Calculations on NaAgSe [P4/nmm] with PBEsol (remark: doubtful) yield an elastic stiffness constant C<sub>44</sub> of 16.09 GPa, a Voigt-Reuss-Hill Poisson ratio ν<sub>VRH</sub> of 0.311, a longitudinal wave speed c<sub>L</sub> in a polycrystal of 3.410 km/s, a transverse acoustic velocity v<sub>T</sub> in polycrystalline form of 1.787 km/s and a Debye temperature (elastic) of 215.1 K.

Calculations on Sb2Te3 [R-3m] with PBE+D3(BJ) yield an elastic stiffness constant C<sub>44</sub> of 36.77 GPa.

With MACE-MPA-0 (machine-learned potential), we obtain for HfWCTi [R3m] an elastic stiffness constant C<sub>44</sub> of 39.51 GPa, a Voigt-Reuss-Hill Poisson ratio ν<sub>VRH</sub> of 0.356, a longitudinal wave speed c<sub>L</sub> in a polycrystal of 4.458 km/s, a transverse acoustic velocity v<sub>T</sub> in polycrystalline form of 2.110 km/s and a Debye temperature (elastic) of 285.8 K.

Calculations on rhombohedral CaLuB<sub>6</sub>C<sub>6</sub> [R3m] with PET-OMat-S (machine-learned potential) (remark: doubtful: it relaxed to a cell whose proportions differ from the given one's by over 8%) yield an elastic stiffness constant C<sub>44</sub> of 45.92 GPa.

Calculations on trigonal In<sub>5</sub>BN<sub>6</sub> [P31m] with PET-OMat-S (machine-learned potential) yield an elastic stiffness constant C<sub>44</sub> of 61.14 GPa, a Voigt-Reuss-Hill Poisson ratio ν<sub>VRH</sub> of 0.302, a longitudinal wave speed c<sub>L</sub> in a polycrystal of 5.766 km/s, a transverse acoustic velocity v<sub>T</sub> in polycrystalline form of 3.068 km/s and a Debye temperature (elastic) of 425.1 K.

Calculations on tetragonal Fe<sub>2</sub>Co<sub>3</sub>Ag<sub>3</sub> [P4mm] with PET-OMat-S (machine-learned potential) yield an elastic stiffness constant C<sub>44</sub> of 63.87 GPa, a Voigt-Reuss-Hill Poisson ratio ν<sub>VRH</sub> of 0.343, a longitudinal wave speed c<sub>L</sub> in a polycrystal of 4.422 km/s, a transverse acoustic velocity v<sub>T</sub> in polycrystalline form of 2.163 km/s and a Debye temperature (elastic) of 300.7 K.

Calculations on rhombohedral In<sub>8</sub>P<sub>5</sub>As<sub>2</sub>Sb [R3m] with PET-OMat-S (machine-learned potential) yield an elastic stiffness constant C<sub>44</sub> of 21.28 GPa, a Voigt-Reuss-Hill Poisson ratio ν<sub>VRH</sub> of 0.287, an empirical-model Hv of 3.816 GPa, a longitudinal wave speed c<sub>L</sub> in a polycrystal of 4.150 km/s, a transverse acoustic velocity v<sub>T</sub> in polycrystalline form of 2.267 km/s and a Debye temperature (elastic) of 246.8 K.

With rigid-ion Morse (force field), we obtain for rhombohedral ordered Mg<sub>0.2</sub>Zn<sub>0.8</sub>O [R3m] an elastic stiffness constant C<sub>44</sub> of 31.42 GPa.